orthorhombic OF2 (No. 62) by r2SCAN+D3(BJ) (remark: doubtful: the pseudopotential, basis or grid may have caused an error) → conduction-band effective mass 2.03 m0
triclinic C50H48N6S2 (No. 2) by mBEEF → conduction-band effective mass 2.28 m0
monoclinic indium gallium aluminum oxide In2GaAlO6 (No. 8), +1% biaxial strain in the (010) plane, other dimensions held by DFT (PBEsol) → conduction-band effective mass 0.22 m0
MgCdZn2S4 (I-42m), +2.25% biaxial strain in the (001) plane, other dimensions held by DFT (PBEsol) → conduction-band effective mass 0.17 m0
rhombohedral aluminum copper sulfide AlCuS2 (No. 166), on the lattice of ScCuS2 by HSE06 hybrid DFT → conduction-band effective mass 0.39 m0 [lab value: unstrained AlCuS2 (I-42d): electron mass = 0.12 m_e (single crystal, exciton reflectivity analysis)]
Ba2TlNbO6 (R-3), +1.6% uniaxial strain along [0001] by HSE06 hybrid DFT → conduction-band effective mass 0.35 m0
trigonal Se, +4.5% shear strain between [11-20] and [0001] by rev-vdW-DF2 (remark: doubtful: it relaxed to a cell whose proportions differ from the given one's by over 8%) → conduction-band effective mass 0.10 m0
monoclinic C6H10Se6 (No. 5), at 6 GPa by r2SCAN+D3(BJ) → conduction-band effective mass 1.11 m0
Ca4ZnSe5 (R-3m) by DFT (PBEsol) → conduction-band effective mass 0.44 m0
monoclinic C4H3N3 (No. 7), +1.5% uniaxial strain along [001] by N12 (remark: doubtful) → conduction-band effective mass 3.45 m0
orthorhombic lead magnesium selenide Pb2MgSe3 (No. 71), +2% biaxial strain in the (001) plane by r2SCAN meta-GGA → conduction-band effective mass 0.21 m0
monoclinic C12H30I4N2 (No. 12) by WC (remark: doubtful: it relaxed to a cell whose proportions differ from the given one's by over 8%) → conduction-band effective mass 2.32 m0
Cs4Ag2PAs (Amm2), +1.6% biaxial strain in the (100) plane by DFT (PBEsol) (remark: doubtful) → conduction-band effective mass 0.36 m0
LiMnBi (P4/nmm) by HSE06 hybrid DFT → conduction-band effective mass 0.41 m0
triclinic TaAgLi2SeS3 (No. 1) by DFT (PBEsol) (remark: doubtful: the gap is so narrow that the bands may be inverted) → conduction-band effective mass 3.07 m0
monoclinic AlB2N3 (No. 8), at 4.5 GPa by r2SCAN+rVV10 → conduction-band effective mass 0.82 m0
antifluorite Mg2C, -1.5% biaxial strain in the (001) plane by PBEsol+D3(BJ) → conduction-band effective mass 0.25 m0
monoclinic lead bismuth niobium oxide Pb2BiNbO6 (No. 12) by DFT (PBEsol) → conduction-band effective mass 0.44 m0
monoclinic C18H8N4O2 (No. 12), at 1 GPa by r2SCAN+D3(BJ) (remark: doubtful) → conduction-band effective mass 1.36 m0
tetragonal InAg2AsS4 (No. 82) by DFT (PBEsol) → conduction-band effective mass 0.46 m0
Li4Bi2Al2Se3S5 (P1), on the lattice of Li4Tl2Al2Se3S5 by r2SCAN meta-GGA → conduction-band effective mass 0.57 m0
rhombohedral barium nickel fluoride BaNiF6 (No. 166) by DFT (PBEsol) (remark: doubtful) → conduction-band effective mass 2.01 m0
monoclinic Cd2Ag4SiGeSe4Te4 (No. 5) by r2SCAN meta-GGA → conduction-band effective mass 0.10 m0
Hg6TeS3Se2, two-dimensional crystal, +1.6% biaxial strain in its plane by SCAN → conduction-band effective mass 0.22 m0
orthorhombic C8O4Te2 (No. 58) by r2SCAN+D3(BJ) → conduction-band effective mass 1.51 m0
monoclinic HgAg2SiSTe3 (No. 8) by r2SCAN meta-GGA → conduction-band effective mass 0.14 m0
ZrTiGe2O8 (I-4), +2.4% biaxial strain in the (001) plane, other dimensions held by optB86b-vdW (remark: doubtful) → conduction-band effective mass 7.24 m0
YHI2 (P63/mmc) by rev-vdW-DF2 (remark: doubtful) → conduction-band effective mass 0.71 m0
monoclinic PbBa2TeO6 (No. 12) by TASK (remark: doubtful) → conduction-band effective mass 0.42 m0
trigonal calcium zinc oxide CaZn5O6 (No. 156) by LAK → conduction-band effective mass 0.26 m0
rhombohedral lanthanum thallium selenide LaTlSe2 (No. 166) by DFT (PBEsol) → conduction-band effective mass 1.02 m0
orthorhombic BiMg2KRbSb (No. 38) by r2SCAN meta-GGA → conduction-band effective mass 0.13 m0